| Formula | Symmetry | System | Theory | Remark | E_form [eV] |
|---|---|---|---|---|---|
| Hf2TiCN2 | P3m1 | neutral Hf vacancy (next to 6 N), 24-atom cell, from the pure elements | PBE | doubtful: it includes the strain energy of another functional's geometry | 3.31 |
| TiMo3S8 | P-6m2 | neutral Mo-on-S antisite (site 2 of 4), 36-atom cell, from the pure elements | LDA | doubtful: it includes the strain energy of another functional's geometry | 4.08 |
| Ge3SiO8 | P2/m | neutral Ge vacancy (site 1 of 2), 48-atom cell, from the pure elements | PBE | - | 10.89 |
| Ti3CN2 | P-3m1 | neutral titanium vacancy (V_{Ti}) (next to 3 C and 3 N), 24-atom simulation cell, with respect to the elemental phases | revPBE | doubtful: it includes the strain energy of another functional's geometry | 5.08 |
| Si3Ge3N8 | R3 | neutral nitrogen vacancy (V_{N}) (next to 3 Ge), 28-atom simulation cell, with respect to the elemental phases | PBEsol | - | 2.63 |
| MgPbZr2S6 | Pm | neutral Zr vacancy, 30-atom cell, from the pure elements | PBEsol | - | 4.54 |
| Ga2TeSe | P-6m2 | neutral Te vacancy, 32-atom cell, from the pure elements | MACE-MPA-0+D3(BJ) (machine-learned potential) | - | 2.06 |
| W2Mo2S5Se3 | P3m1 | neutral W vacancy (site 1 of 2), 36-atom cell, from the pure elements | r2SCAN+D3(BJ) | - | 6.37 |
| nickel disilicide (NiSi2) | Fm-3m | neutral silicon-on-nickel antisite (Si_{Ni}), Ni-rich environment, 24 atoms per supercell | LAK | doubtful: it includes the strain energy of another functional's geometry | 3.59 |
| CdHgSSe | R3m | neutral Cd-on-Hg antisite, 28-atom cell, from the pure elements | PET-OMat-S (machine-learned potential) | - | -0.99 |
| LiC6 | P6/mmm | neutral nitrogen in an interstitial position (N_{i}), Li-rich environment, 42 atoms per supercell | SevenNet-0 (machine-learned potential) | - | 5.03 |
| SnCoRu2 | Fm-3m | neutral tin-on-cobalt antisite (Sn_{Co}), 32-atom simulation cell, with respect to the elemental phases | PET-OMat-S (machine-learned potential) | - | -0.52 |
| spinel cadmium indium oxide | - | neutral cadmium vacancy (V_{Cd}), 28-atom simulation cell, with respect to the elemental phases | LAK | doubtful: it includes the strain energy of another functional's geometry | 6.56 |
| In2Al3As4Sb | R3m | neutral In vacancy (next to 3 As and 1 Sb), 30-atom cell, from the pure elements | MACE-MPA-0+D3(BJ) (machine-learned potential) | - | 2.04 |
| AlGaInSb3 | P3m1 | neutral fluorine in an interstitial position (F_{i}), 24-atom simulation cell, with respect to the elemental phases | SevenNet-0 (machine-learned potential) | - | -2.37 |
| MoWS2Te2 | P-6m2 | neutral sulfur-on-tungsten antisite (S_{W}), 24-atom simulation cell, with respect to the elemental phases | MACE-MPA-0 (machine-learned potential) | doubtful: it includes the strain energy of another functional's geometry | 3.97 |
| sodium trivanadate (NaV3O8) | P2_1/m | neutral oxygen vacancy (Vac_{O}) (site 1 of 8), 48-atom simulation cell, with respect to the elemental phases | RPBE | doubtful: it includes the strain energy of another functional's geometry | 3.64 |
| GeSi2 | Cm | neutral native germanium interstitial (Ge_{i}), Ge-rich environment, 36 atoms per supercell | PBEsol | doubtful | 2.70 |
| NbWS3Se | P3m1 | neutral H interstitial, 24-atom cell, from the pure elements | LDA | doubtful: it includes the strain energy of another functional's geometry | -0.64 |
| WHfCN | P3m1 | neutral carbon-on-nitrogen antisite (C_{N}), 36-atom simulation cell, with respect to the elemental phases | PET-OMat-S (machine-learned potential) | - | 1.76 |
| SnGe3S2Se2 | Pm | neutral germanium-on-sulfur antisite (Ge_{S}) (next to 1 Ge and 2 Sn), 32-atom simulation cell, with respect to the elemental phases | r2SCAN+rVV10 | doubtful: it includes the strain energy of another functional's geometry | 2.87 |
| TiHfN2 | P-6m2 | neutral native nitrogen interstitial (N_{i}), 36-atom simulation cell, with respect to the elemental phases | PET-MAD-S 1.6 (machine-learned potential) | - | 3.93 |
| Sn2S3Te | P3m1 | neutral sulfur vacancy (V_{S}) (site 1 of 3), 24-atom simulation cell, with respect to the elemental phases | PBE+D3 | doubtful: it includes the strain energy of another functional's geometry | 1.63 |
| Al4NiRhRu2 | Pmm2 | neutral rhodium vacancy (V_{Rh}), 32-atom simulation cell, with respect to the elemental phases | r2SCAN | - | 2.69 |
| Ga2AsP | P3m1 | neutral phosphorus-on-arsenic antisite (P_{As}) (site 1 of 3), 36-atom simulation cell, with respect to the elemental phases | revPBE | doubtful: it includes the strain energy of another functional's geometry | -0.31 |
| BaPbS2O8 | Pmc21 | neutral S vacancy (site 2 of 2), 24-atom cell, from the pure elements | optB86b-vdW | doubtful: it includes the strain energy of another functional's geometry | 8.98 |
| Zn3Mg2S4Se | R3m | neutral zinc vacancy (V_{Zn}) (site 3 of 3), 40-atom simulation cell, with respect to the elemental phases | PBEsol | - | 4.17 |
| AlGa2In3N6 | P3m1 | neutral nitrogen vacancy (V_{N}) (site 2 of 6), 36-atom simulation cell, with respect to the elemental phases | PBE | - | 1.05 |
| FeB-type titanium monosilicide | Pnma | neutral titanium vacancy (V_{Ti}), Si-rich environment, 32 atoms per supercell | PBEsol | - | 1.77 |
| Ba3Sr | P63/mmc | neutral N interstitial, 24-atom cell, Sr-rich | PBE | doubtful: it includes the strain energy of another functional's geometry | -2.07 |
| elemental selenium (Se) | P3_121 | neutral copper in an interstitial position (Cu_{i}), 27-atom simulation cell, with respect to the elemental phases | AM05 | doubtful: it includes the strain energy of another functional's geometry | 1.85 |
| InAlO3 | R32 | neutral In-on-Al antisite, 40-atom cell, from the pure elements | PBEsol | doubtful: it includes the strain energy of another functional's geometry | 3.28 |